{"compound": "SnMg2Tl3F9", "space_group": "P-3m1", "method": "r²SCAN", "conduction-band effective mass parallel to the ab plane [m₀]": 1.0, "m_e* along c [m₀]": 0.98}
{"compound": "PdCu2F6", "space_group": "C2/c", "method": "HSE06", "calculated E_gap [eV]": 2.94}
{"compound": "IrMgLa2Sr", "space_group": "P4/mmm", "method": "r²SCAN", "mean ε2 over 800–2500 nm (interband only, no Drude term)": 29}
{"compound": "FeHfSi2", "space_group": "Immm", "method": "r²SCAN", "DOS at E_F [per eV per atom]": 0.41}
{"compound": "2H-VS2", "space_group": "P63/mmc", "method": "r2SCAN+rVV10 shifted to the HSE06 gap", "static refractive index n(0)": 3.86, "ε_∞": 14.9, "refractive index n (λ = 589 nm)": 4.01, "optical birefringence (λ → ∞)": 0.695, "refractive-index anisotropy at 589 nm": 0.205, "photon energy at which the direct absorption coefficient reaches 1 μm⁻¹ [eV]": 0.88}
{"compound": "Ga3Au2Y3", "space_group": "Cmcm", "method": "r²SCAN", "d_NN(Au–Ga) [Å]": 2.59, "d_NN(Y–Ga) [Å]": 3.04}
{"compound": "VTiSb", "space_group": "Pmmn", "method": "r²SCAN", "V quadrupolar coupling magnitude [MHz]": 1.74, "highest zero-field quadrupole resonance frequency of the V nuclei [MHz]": 0.372, "principal EFG component V_zz at the Sb site [×10²¹ V/m²]": 1.90, "Sb quadrupolar asymmetry parameter η_Q": 0.37, "Sb quadrupolar coupling magnitude [MHz]": 24.9, "highest zero-field quadrupole resonance frequency of the Sb nuclei [MHz]": 7.29}
{"compound": "BiMg2S", "space_group": "R-3m", "method": "r²SCAN", "atomic volume [Å³ per atom]": 22.2}
{"compound": "VCdO3F", "space_group": "P2_1/m", "method": "r²SCAN", "principal EFG component V_zz at the F site [×10²¹ V/m²]": -7.08, "F quadrupolar asymmetry parameter η_Q": 0.65}
{"compound": "Cr2S2BrCl", "space_group": "Pmm2", "method": "r2SCAN+rVV10", "atomic volume [Å³ per atom]": 21.1}
{"compound": "Pt5NiSc4", "space_group": "C2/m", "method": "r²SCAN", "44 component of the elastic stiffness tensor in Voigt notation [GPa]": 66.0, "55 component of the elastic stiffness tensor in Voigt notation [GPa]": 26.0, "66 component of the elastic stiffness tensor in Voigt notation [GPa]": 51.7, "15 component of the elastic stiffness tensor in Voigt notation [GPa]": -4.6, "25 component of the elastic stiffness tensor in Voigt notation [GPa]": -2.4, "35 component of the elastic stiffness tensor in Voigt notation [GPa]": 2.7}
{"compound": "MgZr4Rh5", "space_group": "P4/mmm", "method": "r²SCAN", "mean atoms-in-molecules (AIM) basin volume for Mg [Å³]": 5.7, "mean atoms-in-molecules (AIM) basin volume for Zr [Å³]": 13.3, "mean atoms-in-molecules (AIM) basin volume for Rh [Å³]": 22.6}